PBEsol gives the Ti-Ru-Ag-Al compound Ti₂Ru₄AgAl₃ (P4mm) a formation enthalpy of -0.60 eV/atom. PBE predicts that lanthanum lutetium aluminum oxide (LaLuAl₂O₆) (P-3m1) has a formation enthalpy of -3.18 eV/atom. PBE gives tantalum rhenium boride (TaReB₄) (P-6m2) a formation enthalpy of -0.36 eV/atom. PBE predicts that PbSi₃C₂Ge₂ (P3m1) has a formation enthalpy of 0.22 eV/atom. PBE gives Cd₃SeTe₂ (P3m1) a formation enthalpy of -0.50 eV/atom. PET-OMAD-S (machine-learned potential) gives PbZnSTe (Pmmn) a formation enthalpy of -0.35 eV/atom. PBE+U predicts that BaSr3V2O9 (P63/mmc) has a formation enthalpy of -2.91 eV/atom. MACE-MPA-0 (machine-learned potential) predicts that AuGaO2 (P63/mmc) has a formation enthalpy of -1.28 eV/atom.